Formula & Space group & Functional & Volume per atom [A^3/atom] \\
\hline
Cu$_2$HfBr$_6$ & R-3 & r2SCAN+rVV10 & 26 \\